Computed values

| compound | case | method | remark | result |
|---|---|---|---|---|
| amorphous SiO2 with one OH group to six Si (modelled as Si36O75H6) | reaction Si-O + H2S → Si-SH + H-O of one molecule with one Si-O bond, at one 1.61 Å bond picked for a low transition state, with the attacked Si bonded to 4 O, and the leaving O to 2 Si at an angle of 140° to the bond | transition-state theory on r2SCAN+rVV10 | not checked against measurements; the glass is a bond-switching model; the highest of 2 saddles; rough, as the saddle's unstable mode wasn't resolved; no tunnelling or back reaction | pre-exponential factor including the ZPE term at 900 °C (log10 of the value in s⁻¹) 10.5 |
| a-SiO₂ after densification | reaction Si-O + H2 → Si-H + H-O of one molecule with one Si-O bond, at one 1.65 Å bond picked for a low transition state, with the attacked Si bonded to 4 O, and the leaving O to 2 Si at an angle of 124° to the bond | transition-state theory on r2SCAN+rVV10 | not checked against measurements; the glass is a bond-switching model; no tunnelling or back reaction | pre-exponential factor including the ZPE term at 25 °C (log10 of the value in s⁻¹) 12.8; base-10 logarithm of the unimolecular rate constant in s⁻¹ for reaction of the pre-reactive complex at 400 °C 1.6; log10 of the number of reactions per bond per second at 400 °C when equilibrated with the gas at 1 bar -7.3; pre-exponential factor including the ZPE term at 400 °C (log10 of the value in s⁻¹) 12.5; base-10 logarithm of the unimolecular rate constant in s⁻¹ for reaction of the pre-reactive complex at 900 °C 6.0; log10 of the number of reactions per bond per second at 900 °C when equilibrated with the gas at 1 bar -1.3 |